First-principles data

According to r2SCAN molecular dynamics, one impact of a neutral 12 eV He atom on clean (100) surface of silicon with buckled dimers in a p(2×2) arrangement (incident along the normal, aimed at a point 0.1 Å from the middle of the widest gap between the top atoms, on a line that passes 2.00 Å from Si 1.4 Å below the top and 0.10 Å from Si 2.7 Å below the top, slab at 0 K, depths below the host's highest atom, negative above it) (remark: one trajectory, not a mean) has a gain in potential energy (at 19.4 fs) of 2.95 eV, a gain in potential energy (at 23 fs) of 1.88 eV, a gain in potential energy (at 26.4 fs) of 2.16 eV, a gain in potential energy (at 29.8 fs) of 2.51 eV, a gain in potential energy (at 33.2 fs) of 2.66 eV and a gain in potential energy (at 36.5 fs) of 2.68 eV.
According to r2SCAN molecular dynamics, one impact of a neutral 4 eV Xe atom on bare Pt(111) surface (θ_i = 45° from the normal, impact parameters b_1 = 1.59 Å and b_2 = 1.69 Å (both top-layer Pt), T_s = 0 K, depth = 0 at the topmost host atom, negative above) (remark: one trajectory, not a mean) has a gain in potential energy (at 1.3 fs) of -0.07 eV, a gain in potential energy (at 27.2 fs) of -0.10 eV, a gain in potential energy (at 53.6 fs) of -0.11 eV, a gain in potential energy (at 80.2 fs) of 0.02 eV, a gain in potential energy (at 107.7 fs) of 0.48 eV and a gain in potential energy (at 137.3 fs) of 1.44 eV.
According to r2SCAN molecular dynamics, the recoil ejection of WCl from the surface of pristine W(110) after an uptake of 4.7 Cl atoms nm⁻² (kick along the outward normal to the group WCl as a whole with ligands that it shared with its neighbours, which has 10 W-W, 1 W-Cl and 2 Cl-W bonds to the surface and whose W lies 1.83 Å below the highest atom, 0.85 nm² cell at 0 K, one trajectory after a recoil of 13.84 eV) has a gain in potential energy (at 15.72 fs) of 1.59 eV, a gain in potential energy (at 32.84 fs) of 3.67 eV, a gain in potential energy (at 52 fs) of 4.93 eV, a gain in potential energy (at 69.56 fs) of 6.60 eV, a gain in potential energy (at 95.32 fs) of 8.07 eV and a gain in potential energy (at 124.28 fs) of 9.40 eV.